Simulation summary

With r2SCAN+rVV10//rev-vdW-DF2, we obtain for the reaction SiCl2F* → SiClF* + Cl* on Si-terminated ZrSi2(021) (axes c < a < b) (remark: not checked against measurements) a reaction energy relative to isolated adsorbed species, without coadsorbate interactions of -0.70 eV. With r2SCAN + T-matrix and Boltzmann transport, we obtain for Co at an interstitial site (Coᵢ) in zincblende carborundum (charge +1, 2 unpaired electrons, no free-carrier scattering, 1e20 defects/cm³, 300 K, relaxation-time approximation) (remark: this method missed its lab check on dopants that give free carriers; the defect's scattering is probably a little low; leaves out scattering by the defect's spin or reorientation; may not be converged in the phonon mesh) a frequency up to which the spectral thermal conductivity integrates to 50% of κ_lat of 1.9 THz and a phonon mean-free-path threshold below which 50% of heat conduction occurs of 2800 nm. With ωB97M-V/SMD//B3LYP-D4, we obtain for the HF₂⁻-mediated aqueous cleavage of the Ge-Ge bond of Ge(OH)-Ge at a cage corner, in a ten-atom germanium cluster model capped with H mimicking a (111) face (3 further explicit waters, etchant at 1 mol/L, associative path) (remark: this method missed its lab check; no saddle was found, so a constrained structure stands in for it) a ΔG‡ measured from the separated reactants at 25 °C (TS2: Ge–Ge scission and H transfer) of 114.2 kJ/mol. Calculations on N at an interstitial site (Nᵢ) in hexagonal rhenium in #194 (most stable site, N next to 6 Re) with DFT-r2SCAN yield a Bader charge on N of -1.40 e and a volume of the N atom's Bader basin of 7.2 Å^3. Calculations on an O3≡Si• dangling bond near the SiO₂/Si₀.₅Ge₀.₅(001) interface, with the Si₀.₅Ge₀.₅ pseudomorphically strained to Si (3.6 Å into the amorphous SiO2 from interface 2, total charge 0, reaction: Si-H + HCl → Si-Cl + H2) with r2SCAN+rVV10 (remark: one path at one site in one model; the products have a lower arrangement; not checked against measurements) yield a final-state energy relative to the isolated neutral passivated site and gas-phase HCl of -0.84 eV. With rev-vdW-DF2, we obtain for S* on Al-terminated NiAl(100) (1.5 S atoms/nm², most stable site) a largest shift in a host atom's position of 0.25 Å and an elastic energy of the host crystal of 0.10 eV. With ωB97M-V//r2SCAN+rVV10, we obtain for the reaction Sn(OCH3)3* + F* → Sn vacancy + SnF(OCH3)3(g) at a top Sn atom (originally bonded to 6 F) on (001) SnF₄ surface (1.65 nm² cell) (remark: not checked against measurements) an energy required for desorption of the etch product of 4.78 eV. Calculations on ZnEt2 adsorbed on fluorinated monoclinic ZrO2(001), with 7.5 bridging F per nm² (coverage 0.93 per nm², intact) with r2SCAN+rVV10 yield a surface deformation energy of 0.28 eV, an adsorbate strain energy (distortion/interaction analysis) of 0.40 eV, an adsorbate-surface interaction energy E_int at the adsorbed geometry of -1.88 eV and an E_ads,nl (nonlocal dispersion part of the adsorption energy) of -0.50 eV. Calculations on W substituting for Hf next to an O vacancy defect (W_Hf–v_O) in monoclinic hafnium(IV) oxide in #14 (charge +2, spin 1, on the O site with 3 Hf at a mean 2.08 Å, about C1 symmetry, nucleus: W with 6 O at 1.93 to 2.23 Å, part of the defect and with the most spin) with DD-PBE0 on HSE06 geometries (remark: transition-metal guests' couplings missed their lab check; the orbital term is left out, and may be large; the isotropic part lacks core polarization) yield an axial part b of the tungsten-183 hyperfine interaction (A∥ = a_iso + 2b) of 13.7 MHz. With r2SCAN on HSE06 geometries, we obtain for Ga substituting for Hf next to N substituting for O (Ga_Hf–N_O) in hafnium zirconate in #7 (polar orthorhombic phase, Hf and Zr in alternate (001) planes, charge -1, spin 1/2, on the O site with 2 Hf and 1 Zr at a mean 2.11 Å, about C1 symmetry, nucleus: Hf with 6 O at 2.03 to 2.29 Å and 1 N at 2.22 Å, 2.22 Å from the atom with the most spin) (remark: this charge is never the stable one; the isotropic part lacks core polarization) a ¹⁷⁷Hf isotropic hyperfine parameter a_iso of -21.7 MHz and a ¹⁷⁷Hf dipolar HFC A_dip (A∥ = A_iso + 2A_dip) of -0.78 MHz. Calculations on Ge substituting for La next to a La vacancy defect (Ge_La–v_La) in hexagonal lanthanum sesquioxide (charge -1, spin 1/2, about C1 symmetry, nucleus: La with 7 O at 2.28 to 2.88 Å, 2.88 Å from the atom with the most spin) with PBEsol on HSE06 geometries (remark: this charge is never the stable one) yield a Voronoi atomic spin population ρ of -0.004 electrons. With RPBE//rev-vdW-DF2, we obtain for Ir(MeCp) adsorbed on Ir(100) (remark: the same calculation in rev-vdW-DF2 missed its lab check) a formation energy w.r.t. Ir(s) + CH₄(g) + H₂(g) of 5.71 eV.